amorphous oxide with a metal composition of In:Ga:Zn = 2:1:2, Zn atom (bonded to 4 O; 3.98 Å from the defect) at an O vacancy (charge 0; the missing O was bonded to 3 In and 1 Ga; nearest metals Ga at 1.6 Å, In at 1.9 Å, In at 2.4 Å, In at 2.4 Å and Ga at 3.5 Å)
functional: r2SCAN
remark: such values missed their lab check; a learned potential made the glass
⁶⁷Zn quadrupolar coupling constant C_Q: 24.8 MHz
quadrupole asymmetry parameter η: 0.29

dissociation of adsorbed CH3C into adsorbed CH2C and H on Mo/N-terminated β-Mo2N(001)
functional: harmonic transition-state theory on r2SCAN+rVV10//rev-vdW-DF2
remark: the same calculation in rev-vdW-DF2 missed its lab check on barriers
log10 of the rate constant of the forward reaction in s⁻¹ at 200 °C: 9.9
log10 of the rate constant of the forward reaction in s⁻¹ at 300 °C: 10.5
log10 of the rate constant of the forward reaction in s⁻¹ at 400 °C: 10.9
log10 of the site-normalized backward rate constant in s⁻¹ at unit coverages, 300 °C: 7.6

amorphous In-Ga-Zn oxide (In:Ga:Zn = 3:1:2), O atom (bonded to 4 In; 2.66 Å from the defect) at interstitial H (charge -1; as a hydroxyl; nearest metals In at 2.3 Å, In at 2.4 Å, In at 2.4 Å, In at 2.8 Å and In at 2.9 Å)
functional: HSE06 on r2SCAN geometries
remark: such values missed their lab check; a learned potential made the glass; it may ionize in a larger cell; metals trap two of the electrons, and in HSE06 such forms are almost never as stable as charge +1
C_Q(¹⁷O): -2.94 MHz

non-crystalline InGaZnO4, Ga atom (bonded to 4 O at 1.83 to 1.90 Å), defect-free, quenched sample 1
functional: LAK on r2SCAN geometries
remark: such values missed their lab check; a learned potential made the glass
NQCC C_Q for Ga-71: -15.9 MHz

gas-phase reaction Ga(OtBu) → Ga + OtBu
functional: PBE0-D3(BJ)
Ga-O internuclear distance to the outgoing ligand in the undissociated reactant: 1.788 angstrom
total Mayer-Wiberg bond order to the leaving ligand: 1.02
relaxed force constant of the bond that breaks: 273 N/m
total Bader charge of the departing ligand in the reactant complex: -0.68 e
De to unrelaxed fragments: 403 kJ mol⁻¹

bare Ru(0001), benzotriazole adsorbed, 1.01 nm² cell, gas at 10 Pa
functional: transition-state theory on r2SCAN+rVV10
log10(equilibrium coverage) of the molecularly adsorbed species at 250 °C, as a fraction of sites and with reactions neglected: 0.0

gas-phase dissociative electron attachment e⁻ + HfCp2Cl → HfCpCl + Cp⁻
functional: B2GP-PLYP-D3(BJ)//ωB97X-D3(BJ)
remark: not checked against measurements; a ground state's spin is unsure
thermochemical reaction threshold ΔE(0 K): 2.92 eV

tetragonal P42/nmc HfO2 with La substituting 6.25% of the cation sites and charge-compensating vacancies on 1.56% of the O sites, stress-free, one quasi-random Hf30La2O63 cell
functional: LDA
remark: the same calculation in r2SCAN+rVV10 missed its lab check; the tetragonal cell is distorted, and is tetragonal only on average
⟨ε^S⟩, static relative permittivity: 33.9
lowest principal static dielectric constant at constant strain: 24.3
intermediate principal static dielectric constant (strain-clamped): 30.7
maximum principal static dielectric constant, strain-clamped: 46.5

gas-phase dissociation Hf(SiMe3)(OMe)3⁺ → Hf(SiMe3)(OMe)2 + OCH3⁺ (rearranged)
functional: ωB97M-V//ωB97X-D3(BJ)
remark: not checked against measurements
dissociation energy at 0 K: 5.60 eV

polar orthorhombic (Pca21) ZrO2 with Ce on 3.12% of the cation sites, stress-free, one quasi-random Zr31CeO64 cell
functional: r2SCAN+rVV10
effective CN of Ce: 6.7
mean bond length around Ce: 2.262 angstrom
effective CN of Zr: 6.8
mean bond length around Zr: 2.148 angstrom
effective CN of O: 3.4
mean bond length around O: 2.149 angstrom

gas-phase dissociation TiCl3(StBu) → TiCl3 + StBu
functional: PBE0-D3(BJ)//ωB97X-D3(BJ)
remark: not checked against measurements
dissociation energy at 0 K: 2.71 eV

amorphous MoO3 surface bearing 4.1 OH groups per square nanometer, a model of the native oxide on Mo metal, reaction O-H* + Mo(NMe2)4 → O-Mo(NMe2)3* + HNMe2 (Mo(NMe2)4 = tetrakis(dimethylamido)molybdenum), 1.46 nm² cell
functional: rev-vdW-DF2//r2SCAN+rVV10
remark: not checked against measurements; its electronic state is in doubt; one patch of a glass that a learned potential made
reaction energy between isolated reactants and isolated products: -2.61 eV

amorphous Al2O3 layer between (001)-oriented TiN electrodes, Al atom (bonded to 3 O at 1.75 to 1.82 Å and 1 N at 1.89 Å; 2.1 Å into the amorphous Al2O3 from the electrode's outer plane) in a stack
functional: PBEsol ΔSCF on r2SCAN geometries
remark: atoms' shifts narrowly missed their lab check; one small model of the interface; the stack has a lower, rebuilt form; the oxide's binding energies are probably too high
Al 2p core-level binding energy referenced to EF and calibrated against one experimental peak: 74.98 eV

gaseous MoF5(NCO)⁺, doublet, cation of: pentafluoro(isocyanato)molybdenum
functional: ωB97X-D3(BJ)
largest F–Mo–N bond angle: 180 degrees

α-cristobalite SiO2(101) with 4.9 ≡Si-OH per nm² (one OH per surface Si bearing it), etch step (*O)2(*S)SiF + HF(g) + HF(g) → (*O)(*S)SiF2 + *OH + HF(g) (HF breaking the Si-O back bond, with a second HF as the proton's relay; S in place of one of the site's O neighbours), 1.63 nm² cell
functional: r2SCAN+rVV10
Bader charge of the reacting O atom at the transition state: -1.59 e
Bader charge of the reacting Si atom at the transition state: 3.24 e

gaseous WFCl⁺, quartet, cation of: chlorofluorotungsten
functional: ωB97X-D3(BJ)
tungsten–fluorine distance: 1.801 angstrom
tungsten–chlorine distance: 2.164 angstrom
angle subtended at W by Cl and F: 148 degrees